Calculated properties

Compound, Space group, Method, Computed VBM–CBM gap [eV]
Li3B2C4, P-6m2, r2SCAN meta-GGA, 0.00